First-principles data

1. NbMo2Se2Te4 [P3m1], -4.5% biaxial strain in the (0001) plane: PBEsol+DMFT largest lasting moment of a d shell in the paramagnet 0.226 μB, largest instantaneous moment of a d shell 1.763 μB, mass enhancement of the quasiparticles 1.124
2. MgScTi [P4/nmm]: PBEsol+DMFT largest lasting moment of a d shell in the paramagnet 0.289 μB, largest instantaneous moment of a d shell 1.712 μB, mass enhancement of the quasiparticles 1.140
3. Co2NiAl [P4/mmm], at 3 GPa: PBEsol+DMFT largest lasting moment of a d shell in the paramagnet 0.799 μB, largest instantaneous moment of a d shell 1.567 μB, mass enhancement of the quasiparticles 2.214
4. ZrVS4 [Cm]: PBEsol+DMFT largest lasting moment of a d shell in the paramagnet 0.846 μB, largest instantaneous moment of a d shell 1.889 μB, mass enhancement of the quasiparticles 1.818
5. HfRu2Si [Fm-3m]: PBEsol+DMFT largest lasting moment of a d shell in the paramagnet 0.062 μB, largest instantaneous moment of a d shell 1.425 μB
6. VPb2Br6 [C2/m], on the lattice of VPb2I6: PBEsol+DMFT largest lasting moment of a d shell in the paramagnet 2.993 μB, largest instantaneous moment of a d shell 3.061 μB
7. W2Ru3Ir3 [Amm2]: PBEsol+DMFT largest lasting moment of a d shell in the paramagnet 0.082 μB, largest instantaneous moment of a d shell 1.530 μB, mass enhancement of the quasiparticles 1.079
8. CaCo2Si2 [I4/mmm]: PBEsol+DMFT largest lasting moment of a d shell in the paramagnet 0.065 μB, largest instantaneous moment of a d shell 1.349 μB, mass enhancement of the quasiparticles 1.208
9. V3S4Se2 [P3m1], on the lattice of Sn3S4Se2: PBEsol+DMFT largest lasting moment of a d shell in the paramagnet 1.333 μB, largest instantaneous moment of a d shell 2.045 μB, mass enhancement of the quasiparticles 2.343
10. Ta2WRh [Fm-3m]: PBEsol+DMFT largest lasting moment of a d shell in the paramagnet 0.119 μB, largest instantaneous moment of a d shell 1.278 μB, mass enhancement of the quasiparticles 1.055
11. MgPdO3 [R-3]: PBEsol+DMFT largest lasting moment of a d shell in the paramagnet 0.000 μB, largest instantaneous moment of a d shell 1.103 μB
12. La4NiPt3Si4 [C2], at 1.5 GPa: PBEsol+DMFT largest lasting moment of a d shell in the paramagnet 0.068 μB, largest instantaneous moment of a d shell 1.000 μB, mass enhancement of the quasiparticles 1.035
13. CuF3 [P6322], -3% biaxial strain in the (10-10) plane: PBEsol+DMFT largest lasting moment of a d shell in the paramagnet 1.783 μB, largest instantaneous moment of a d shell 1.833 μB
14. TiHf4AlC2 [P-6m2]: PBEsol+DMFT largest lasting moment of a d shell in the paramagnet 0.156 μB, largest instantaneous moment of a d shell 1.675 μB, mass enhancement of the quasiparticles 1.083
15. Fe2CoPt6Ni3 [C2/m]: PBEsol+DMFT largest lasting moment of a d shell in the paramagnet 2.857 μB, largest instantaneous moment of a d shell 3.020 μB
16. L12-ordered Fe3Pt, +1.5% biaxial strain in the (111) plane: PBEsol+DMFT largest lasting moment of a d shell in the paramagnet 2.285 μB, largest instantaneous moment of a d shell 2.647 μB
17. Zr2Co [I4/mmm], on the lattice of Ti2Co: PBEsol+DMFT largest lasting moment of a d shell in the paramagnet 0.233 μB, largest instantaneous moment of a d shell 1.419 μB, mass enhancement of the quasiparticles 1.218
18. NbSn2S6 [R-3]: PBEsol+DMFT largest lasting moment of a d shell in the paramagnet 0.196 μB, largest instantaneous moment of a d shell 1.659 μB, mass enhancement of the quasiparticles 1.125
19. IrNiCu [I4mm]: PBEsol+DMFT largest lasting moment of a d shell in the paramagnet 0.169 μB, largest instantaneous moment of a d shell 1.046 μB, mass enhancement of the quasiparticles 1.286
20. HfTi2Te6 [P-31m]: PBEsol+DMFT largest lasting moment of a d shell in the paramagnet 0.124 μB, largest instantaneous moment of a d shell 1.532 μB, mass enhancement of the quasiparticles 1.129
21. NbIrAgAl [F-43m]: PBEsol+DMFT largest lasting moment of a d shell in the paramagnet 0.078 μB, largest instantaneous moment of a d shell 1.724 μB, mass enhancement of the quasiparticles 1.082
22. Cu4MnSe4 [I-42m], at 8 GPa: PBEsol+DMFT largest lasting moment of a d shell in the paramagnet 3.576 μB, largest instantaneous moment of a d shell 3.756 μB
23. Co2Ge2Si [P-3m1]: PBEsol+DMFT largest lasting moment of a d shell in the paramagnet 0.080 μB, largest instantaneous moment of a d shell 1.323 μB, mass enhancement of the quasiparticles 1.206
24. ScV3Ru4 [P4/mmm]: PBEsol+DMFT largest lasting moment of a d shell in the paramagnet 0.384 μB, largest instantaneous moment of a d shell 1.889 μB, mass enhancement of the quasiparticles 1.319